DFT results

| Formula | Space group | System | Method | μn from full matrix elements, maximum over axes [cm²/Vs] | Weighted electron mobility μ(m*_DOS/me)^(3/2) [cm²/Vs] | Electron momentum scattering time [fs] | Magnitude of the thermoelectric power α for electron doping of 10¹⁸ cm⁻³ within that model [μV K⁻¹] | Acoustic phonon contribution to electron resistivity (to the nearest 5%) [%] | DOS effective mass m*d of electrons with HSE06 band energies [m_0] |
|---|---|---|---|---|---|---|---|---|---|
| Cu2MgSiTe3S | Cm | carriers: electrons | PBEsol, with HSE06's band energies | 390 | 110 | 68 | 350 | 5 | 0.46 |